Simulation summary

Task: estimate the r2SCAN result for neutral Cu on the In site in Pd2CuIn in I4/mmm, tetragonal (32-atom supercell).
Answer: density of states within about 0.4 eV of the Fermi energy 0.263 states/eV per atom